First-principles data

Compound	Space group	Case	Functional	Remark	Result	expt.
ordered In0.5Ga0.5As	P3m1	-	r2SCAN	doubtful: the gap is so narrow that the bands may be crossed or inverted	theoretical smallest direct gap 0.067 eV	In0.5Ga0.5As (alloy, F-43m): band gap = 0.75 eV
N2NbZr	P-6m2	+3% (0001) biaxial strain	LDA	-	density of states within about 0.2 eV of the Fermi level 0.476 states/eV per atom; mean Fermi velocity 4.175 10⁵ m/s; energy relative to the unstrained cell 37.37 meV/atom; mean in-plane stress, positive in tension 17.19 GPa	-
CMoTi	I-4m2	-1% (001) biaxial strain	PBE	-	volume 13 Å³/atom	-
cubic perovskite cesium cadmium fluoride	Pm-3m	-	PBE	doubtful	hole mass (harmonic mean over directions) 1.041 m_e	-